First-principles data

When MgO6Sr2Te in P4/mmm, No. 123 (P4/mmm order with 33% unlike pairs) is calculated with r²SCAN, the configurational energy (Fm-3m ordering taken as zero) is 249.7 meV atom⁻¹.
We ran GGA-PBE on ScPb2SbO6 in P4/mmm (P4/mmm order with 33% unlike pairs) and found that its configurational energy (Fm-3m ordering taken as zero) is 64.72 meV atom⁻¹.
When Ba2ZrSnO6 in P4/mmm (P4/mmm order with 67% unlike pairs) is calculated with BLYP, the configurational energy (Fm-3m ordering taken as zero) is 7.911 meV atom⁻¹.
We ran SevenNet-0 (machine-learned potential) on BaPbNb2O6 in P4/mmm (P4/mmm order with 33% unlike pairs) and found that its configurational energy (Fm-3m ordering taken as zero) is -0.378 meV atom⁻¹.
When WMoO6 in P4/mmm (P4/mmm order with 67% unlike pairs) is calculated with GGA-PBE, the configurational energy (Fm-3m ordering taken as zero) is -0.111 meV atom⁻¹.
We ran TPSS on AgBr6Rb2Sc in P4/mmm, No. 123 (P4/mmm order with 67% unlike pairs) (remark: doubtful: it includes the strain energy of another functional's geometry) and found that its configurational energy (Fm-3m ordering taken as zero) is 16.41 meV atom⁻¹.
We ran GGA-PBEsol on InMnNi2 in P42/mmc, No. 131 (remark: doubtful: it includes the strain energy of another functional's geometry) and found that its configurational energy (Fm-3m ordering taken as zero) is 45.65 meV atom⁻¹.
We ran r²SCAN on CuNi2Sn in Pm-3m, No. 221 (remark: doubtful: it includes the strain energy of another functional's geometry) and found that its configurational energy (Fm-3m ordering taken as zero) is 118.2 meV atom⁻¹.